DFT results

We ran r²SCAN on an H atom (neighbours Ga at 1.55 Å (which has 3 O); nearest O at 2.79 and 2.84 Å) at an O vacancy holding one H (charge -1; as H on metal; the missing O was bonded to 1 In, 1 Ga and 2 Zn; nearest metals Ga at 1.9 Å, Zn at 2.4 Å, Zn at 2.5 Å, In at 2.9 Å and Ga at 3.4 Å) in amorphous phase of InGaZnO4 (270 K/ps quench) (remark: such values missed their lab check, which had only other elements; a learned potential made the glass; it may ionize in a larger cell; metals trap two of the electrons, and in HSE06 such forms are almost never as stable as charge +1) and found that its ²H quadrupole coupling constant C_Q is 0.079 MHz and its asymmetry parameter η of the electric field gradient tensor is 0.01.